First-principles data

Within r²SCAN, MgScCu (P-62m) (on the lattice of MgScRh) is found to have a resistivity from phonons at 300 K (in the basal plane) of 47.16 μΩ cm, a resistivity from phonons at 300 K (along c) of 24.51 μΩ cm, an electron-phonon coupling constant λ of 0.484 and an electrons' mean free path at 300 K of 3.677 nm.
Y3LiCu2 (P4/mmm) (on the lattice of Y3PdCu2) was studied in GGA-PBEsol, where its resistivity from phonons at 300 K (in the basal plane) equals 22.45 μΩ cm, its resistivity from phonons at 300 K (along c) equals 38.62 μΩ cm, its electron-phonon coupling constant λ equals 0.384 and its electrons' mean free path at 300 K equals 5.194 nm.
Within r²SCAN, Sr2PdAg (P4/mmm) is found to have a resistivity from phonons at 300 K (in the basal plane) of 14.97 μΩ cm, a resistivity from phonons at 300 K (along c) of 16.17 μΩ cm, an electron-phonon coupling constant λ of 0.294 and an electrons' mean free path at 300 K of 12.07 nm.
La2Cu2GeSi (P4mm) (on the lattice of La2Ru2GeSi) was studied in r²SCAN, where its resistivity from phonons at 300 K (in the basal plane) equals 41.91 μΩ cm, its resistivity from phonons at 300 K (along c) equals 210.4 μΩ cm, its electron-phonon coupling constant λ equals 0.234 and its electrons' mean free path at 300 K equals 8.854 nm.
TaTiRu3Co3 (P4mm) was studied in r²SCAN, where its resistivity from phonons at 300 K (in the basal plane) equals 36.37 μΩ cm, its resistivity from phonons at 300 K (along c) equals 56.71 μΩ cm, its electron-phonon coupling constant λ equals 0.751 and its electrons' mean free path at 300 K equals 2.685 nm.
Sc3ZnAl3Ge2 (P-62m) was studied in r²SCAN, where its resistivity from phonons at 300 K (in the basal plane) equals 39.60 μΩ cm, its resistivity from phonons at 300 K (along c) equals 48.95 μΩ cm, its electron-phonon coupling constant λ equals 0.388 and its electrons' mean free path at 300 K equals 5.008 nm.
Within r²SCAN, Co2Zn2Ge (P-3m1) is found to have a resistivity from phonons at 300 K (in the basal plane) of 12.63 μΩ cm, a resistivity from phonons at 300 K (along c) of 33.70 μΩ cm, an electron-phonon coupling constant λ of 0.233 and an electrons' mean free path at 300 K of 8.079 nm.
Within r²SCAN, YPt2Al (P63/mmc) is found to have a resistivity from phonons at 300 K (in the basal plane) of 16.48 μΩ cm, a resistivity from phonons at 300 K (along c) of 22.71 μΩ cm, an electron-phonon coupling constant λ of 0.361 and an electrons' mean free path at 300 K of 8.257 nm.
Within r²SCAN, Ti4C2SSe (P-6m2) is found to have a resistivity from phonons at 300 K (in the basal plane) of 18.23 μΩ cm, a resistivity from phonons at 300 K (along c) of 25.88 μΩ cm, an electron-phonon coupling constant λ of 0.100 and an electrons' mean free path at 300 K of 17.29 nm.
Within GGA-PBEsol, Mo2CuRh (I4/mmm) (remark: doubtful) is found to have a resistivity from phonons at 300 K (in the basal plane) of 43.82 μΩ cm, a resistivity from phonons at 300 K (along c) of 77.07 μΩ cm, an electron-phonon coupling constant λ of 1.870 and an electrons' mean free path at 300 K of 2.056 nm.
Within r²SCAN, AuCu5Sn2 (I4/mmm) is found to have a resistivity from phonons at 300 K (in the basal plane) of 9.079 μΩ cm, a resistivity from phonons at 300 K (along c) of 9.596 μΩ cm, an electron-phonon coupling constant λ of 0.438 and an electrons' mean free path at 300 K of 10.05 nm.
Within r²SCAN, Ta2Ru (P-3m1) is found to have a resistivity from phonons at 300 K (in the basal plane) of 12.78 μΩ cm, a resistivity from phonons at 300 K (along c) of 11.00 μΩ cm, an electron-phonon coupling constant λ of 0.262 and an electrons' mean free path at 300 K of 15.19 nm.
Zr2CTe (P63/mmc) was studied in r²SCAN, where its resistivity from phonons at 300 K (in the basal plane) equals 15.98 μΩ cm, its resistivity from phonons at 300 K (along c) equals 23.00 μΩ cm, its electron-phonon coupling constant λ equals 0.175 and its electrons' mean free path at 300 K equals 17.08 nm.
Within r²SCAN, V3Pd4 (P6/mmm) is found to have a resistivity from phonons at 300 K (in the basal plane) of 34.89 μΩ cm, a resistivity from phonons at 300 K (along c) of 28.22 μΩ cm, an electron-phonon coupling constant λ of 0.602 and an electrons' mean free path at 300 K of 3.711 nm.
Ag2CuSn (P4/mmm) (on the lattice of Pd2CuSn) was studied in r²SCAN, where its resistivity from phonons at 300 K (in the basal plane) equals 5.070 μΩ cm, its resistivity from phonons at 300 K (along c) equals 5.232 μΩ cm, its electron-phonon coupling constant λ equals 0.289 and its electrons' mean free path at 300 K equals 17.61 nm.
Within r²SCAN, Ti3Nb3Al2C4 (P-3m1) is found to have a resistivity from phonons at 300 K (in the basal plane) of 27.87 μΩ cm, a resistivity from phonons at 300 K (along c) of 223.5 μΩ cm, an electron-phonon coupling constant λ of 0.314 and an electrons' mean free path at 300 K of 7.902 nm.
BaPdSi2 (R-3m) was studied in r²SCAN, where its resistivity from phonons at 300 K (in the basal plane) equals 27.34 μΩ cm, its resistivity from phonons at 300 K (along c) equals 62.24 μΩ cm, its electron-phonon coupling constant λ equals 0.432 and its electrons' mean free path at 300 K equals 6.699 nm.
TiGa2Al (I4/mmm) was studied in r²SCAN, where its resistivity from phonons at 300 K (in the basal plane) equals 11.94 μΩ cm, its resistivity from phonons at 300 K (along c) equals 11.84 μΩ cm, its electron-phonon coupling constant λ equals 0.209 and its electrons' mean free path at 300 K equals 12.90 nm.
CaYSb (P4/nmm) (on the lattice of CaScSb) was studied in r²SCAN (remark: doubtful), where its resistivity from phonons at 300 K (in the basal plane) equals 50.06 μΩ cm, its resistivity from phonons at 300 K (along c) equals 139.3 μΩ cm, its electron-phonon coupling constant λ equals 0.182 and its electrons' mean free path at 300 K equals 11.72 nm.
CaAg5 (P6/mmm) was studied in r²SCAN, where its resistivity from phonons at 300 K (in the basal plane) equals 9.519 μΩ cm, its resistivity from phonons at 300 K (along c) equals 4.481 μΩ cm, its electron-phonon coupling constant λ equals 0.300 and its electrons' mean free path at 300 K equals 16.25 nm.
Within GGA-PBEsol, In3S (R-3m) (on the lattice of In3Se) is found to have a resistivity from phonons at 300 K (in the basal plane) of 37.94 μΩ cm, a resistivity from phonons at 300 K (along c) of 36.21 μΩ cm, an electron-phonon coupling constant λ of 1.015 and an electrons' mean free path at 300 K of 4.351 nm.
AuPd2In (I4/mmm) was studied in r²SCAN, where its resistivity from phonons at 300 K (in the basal plane) equals 5.600 μΩ cm, its resistivity from phonons at 300 K (along c) equals 2.832 μΩ cm, its electron-phonon coupling constant λ equals 0.160 and its electrons' mean free path at 300 K equals 29.23 nm.
Ag3Cu (I4/mmm) (on the lattice of Pd3Cu) was studied in GGA-PBEsol, where its resistivity from phonons at 300 K (in the basal plane) equals 1.511 μΩ cm, its resistivity from phonons at 300 K (along c) equals 1.412 μΩ cm, its electron-phonon coupling constant λ equals 0.106 and its electrons' mean free path at 300 K equals 54.62 nm.
Within r²SCAN, IrCu2Zn (I4/mmm) is found to have a resistivity from phonons at 300 K (in the basal plane) of 10.63 μΩ cm, a resistivity from phonons at 300 K (along c) of 12.13 μΩ cm, an electron-phonon coupling constant λ of 0.220 and an electrons' mean free path at 300 K of 10.26 nm.
Within GGA-PBEsol, SrRu2Ga3 (P6/mmm) (on the lattice of CaRu2Ga3) is found to have a resistivity from phonons at 300 K (in the basal plane) of 94.11 μΩ cm, a resistivity from phonons at 300 K (along c) of 24.10 μΩ cm, an electron-phonon coupling constant λ of 0.575 and an electrons' mean free path at 300 K of 3.921 nm.
Within r²SCAN, Ir5Pt (P4/mmm) is found to have a resistivity from phonons at 300 K (in the basal plane) of 7.141 μΩ cm, a resistivity from phonons at 300 K (along c) of 9.101 μΩ cm, an electron-phonon coupling constant λ of 0.467 and an electrons' mean free path at 300 K of 6.444 nm.
TaTiSi2As2 (P4mm) (on the lattice of TaVSi2As2) was studied in GGA-PBEsol, where its resistivity from phonons at 300 K (in the basal plane) equals 15.07 μΩ cm, its resistivity from phonons at 300 K (along c) equals 60.15 μΩ cm, its electron-phonon coupling constant λ equals 0.302 and its electrons' mean free path at 300 K equals 11.16 nm.
Ti4ZnInN2 (P-6m2) was studied in r²SCAN, where its resistivity from phonons at 300 K (in the basal plane) equals 65.88 μΩ cm, its resistivity from phonons at 300 K (along c) equals 137.3 μΩ cm, its electron-phonon coupling constant λ equals 0.751 and its electrons' mean free path at 300 K equals 4.010 nm.
Within r²SCAN, V2PdAuS4 (P-3m1) (remark: doubtful) is found to have a resistivity from phonons at 300 K (in the basal plane) of 82.98 μΩ cm, a resistivity from phonons at 300 K (along c) of 245.0 μΩ cm, an electron-phonon coupling constant λ of 0.343 and an electrons' mean free path at 300 K of 3.652 nm.
Zr3N (P6322) was studied in r²SCAN, where its resistivity from phonons at 300 K (in the basal plane) equals 64.38 μΩ cm, its resistivity from phonons at 300 K (along c) equals 43.68 μΩ cm, its electron-phonon coupling constant λ equals 0.228 and its electrons' mean free path at 300 K equals 7.163 nm.
Within r²SCAN, V4C2PS (P-6m2) is found to have a resistivity from phonons at 300 K (in the basal plane) of 34.89 μΩ cm, a resistivity from phonons at 300 K (along c) of 36.20 μΩ cm, an electron-phonon coupling constant λ of 0.560 and an electrons' mean free path at 300 K of 3.557 nm.
LaPdGaN (P4/nmm) was studied in r²SCAN, where its resistivity from phonons at 300 K (in the basal plane) equals 25.11 μΩ cm, its resistivity from phonons at 300 K (along c) equals 42.15 μΩ cm, its electron-phonon coupling constant λ equals 0.556 and its electrons' mean free path at 300 K equals 7.186 nm.